Calculated properties

crystal	space group	system	functional	remark	result
low-density amorphous InGaZnO4 (5.53 g/cm³)	-	O atom (bonded to 2 In and 2 Zn at 2.02 to 2.19 Å), defect-free, quenched sample 7	r2SCAN with semicore states	such values missed their lab check; a learned potential made the glass	NQCC C_Q for ¹⁷O 1.44 MHz
wurtzite-structure AlN with 6.25% anion-site occupancy by oxygen and 2.08% charge-compensating metal-site vacancies	-	(0001) film at -2% biaxial strain, Al47N45O3 cell, single domain	r2SCAN+rVV10	not checked against measurements	piezoelectric coefficient e33 1.14 C m⁻²; piezoelectric coefficient e31 -0.74 C m⁻²; piezoelectric coefficient e15 -0.46 C m⁻²; clamped-film piezoelectric coefficient e31,f -1.03 C m⁻²
the reaction C2H5* + O* → C2H4* + OH* on Rh(211)	-	-	RPBE//rev-vdW-DF2	not checked against measurements	reaction energy relative to isolated adsorbed species, without coadsorbate interactions -0.43 eV
interstitial hydrogen impurity at the Σ3 (111)[1-10] symmetric tilt grain boundary in body-centered cubic molybdenum	-	one H atom per 0.17 nm² of boundary, pulled along its normal at 0 K with the lateral lattice held, 30-site bicrystal 4.5 Å across at its narrowest with boundaries 14 Å apart, strain counted from the clean bicrystal's length, tension positive	RPBE	-	normal stress σ at a strain of 0% -2.8 GPa; normal stress σ at a strain of 3% 6.8 GPa; normal stress σ at a strain of 6% 14.6 GPa; normal stress σ at a strain of 9% 20.5 GPa; normal stress σ at a strain of 12% 25.0 GPa; normal stress σ at a strain of 15% 28.5 GPa
a-MgSiO3	-	reaction Si-O + NH3 → Si-NH2 + H-O of one molecule with one Si-O bond, at one 1.62 Å bond picked as typical, with the attacked Si bonded to 4 O, and the leaving O to 1 Si and 3 Mg at angles of 80°, 128° and 139° to the bond	rev-vdW-DF2 on r2SCAN+rVV10 geometries	the same calculation in r2SCAN+rVV10 missed its lab check on reaction energies; a learned potential made the glass; other bonds change too; the search is unsure in glasses with a metal; includes a settling of the glass itself; counted from a lower form of the glass	reaction energy ΔE referenced to the isolated molecule and the bare glass, negative if favorable 1.97 eV
interstitial N2 molecule in 3:1:1 amorphous In-Ga-Zn oxide (ratio In:Ga:Zn)	-	at a site beside a void where it rests at charge 0 as an N2 molecule, with N bonded to no metal, and N bonded to In at 2.59 Å, Fermi level at the conduction band minimum, against N2 gas	r²SCAN	a learned potential made the glass; not checked against measurements; without dispersion; one site in one model	formation energy of the defect in the 0 charge state 1.34 eV
Ti vacancy in a stack of monoclinic HfO2(001) between Ti3AlC(001) electrodes	-	4.1 Å inside the electrode from interface 1, at a site bonded to 4 Al + 2 C, 7.5×10¹³ per cm²	r²SCAN	one site in one model; only its sign was checked against measurements	Δφ_bn (positive if EWF rises) 0.01 eV
gaseous CF3CH2I	-	name: 1,1,1-trifluoro-2-iodoethane	ωB97M-V//ωB97X-D3(BJ)	-	I 5p component of the MO hosting the attached electron after geometry relaxation of the anion 75 %; C 2p component of the MO hosting the attached electron after geometry relaxation of the anion 19 %; root-mean-square radius of the excess electron's orbital at the optimized anion geometry 2.0 Å
Ru(EtCp)2 adsorbed on a free monolayer of h-BN	-	coverage 0.74 per nm², intact	r2SCAN+rVV10	-	total Bader charge summed over the adsorbate atoms, net of nuclear charge -0.01 e; adsorbate-induced shift of the vacuum level 0.03 eV
monoclinic ZrO2(-111) hydroxylated to 4.5 bridged OH groups/nm²	-	surface Zr atom (bonded to 6 O, and to F of the adsorbate; 1.5 Å below the adsorbate-free surface's top heavy atom; one of 2 alike) beside reacted ClF3 (split into ClF (on O) and 2 × F (on Zr)), coverage 0.75 per nm²	HSE06 ΔSCF on r2SCAN+rVV10 geometries	its lab check passed, but had no case like this; its calibration, in a metal, may not carry over; other products may be lower; less sure for a transition metal in a compound	zirconium 3d5/2 ionisation energy referred to the adsorbate-free surface's vacuum level after calibration against a single measured line 186.24 eV
bare W(110) substrate	-	ordered monolayer of the carboxylic acid C9H18O2 (R-COOH → RCOO* + ½ H2, R = octyl), 3.54 molecules per nm², 1 per cell	rev-vdW-DF2	a carboxylate has bent over, and binds through its carbon too	count of tail torsion angles in the gauche state 0 per cell; mean number of adsorbate–substrate bonds 6 per molecule; mean molecule–substrate oxygen–tungsten bond distance 2.18 Å; mean molecule–substrate carbon–tungsten bond distance 2.48 Å
zinc-blende gallium arsenide	F-43m	F dopant on an As site (F_{As}), charge 0, atom: Ga with 1 F at 2.02 Å and 3 As at 2.41 to 2.49 Å, 2.0 Å from the defect	r²SCAN	-	ground-state Bader charge of Ga 0.87 e; Bader charge difference Δq of Ga (defective minus pristine crystal) 0.20 e
gas-phase dissociation Ti(NMe2)2(OH) → Ti(NMe2)2 + OH	-	-	PBE0-D3(BJ)//ωB97X-D3(BJ)	not checked against measurements	0 K bond dissociation energy 5.10 eV
dissociative electron attachment to gas-phase TeH(SH) producing TeH⁻ and SH	-	-	ωB97M-V//ωB97X-D3(BJ)	not checked against measurements	E_th (thermochemical, 0 K) 0.11 eV
low-cristobalite SiO2(101) with 4.9 single silanol groups per square nanometre	-	reaction O-MoOCl3* + H2O + H2O → O-MoOCl2(OH)* + HCl + H2O (co-reactant's ligand exchange; following O-H* + MoOCl4 → O-MoOCl3* + HCl; the grafted Mo is bonded to one O of the surface), 1.63 nm² cell	HSE06-D3(BJ)//r2SCAN+rVV10	r2SCAN+rVV10 missed its lab check on barriers; a lower path may exist; no saddle was found	E_a from the adsorbed state 1.69 eV
the reaction AlH(CH3)I* → AlHI* + CH3* on Al-terminated Al3Ta(110)	-	-	harmonic transition-state theory on r2SCAN+rVV10//rev-vdW-DF2	the same calculation in rev-vdW-DF2 missed its lab check on barriers; the saddle has no imaginary mode on a rigid slab	lg(k_fwd/s⁻¹) at 200 °C 3.3; lg(k_fwd/s⁻¹) at 300 °C 4.8; lg(k_fwd/s⁻¹) at 400 °C 5.9; log10 of the reverse rate coefficient in s⁻¹ per surface site at 300 °C, for unit coverages of the reacting species 11.0; reactive sticking coefficient at 300 °C (log10) 0.0